First-principles data

Calculations on W_Si at the (103)[010] symmetric tilt grain boundary in C11b WSi2 (1 antisite/1.00 nm²) with GGA-PBEsol (remark: not checked against measurements) yield an energy change on moving the solute from a substitutional site in bulk WSi2 to the most stable segregation site of -1.87 eV.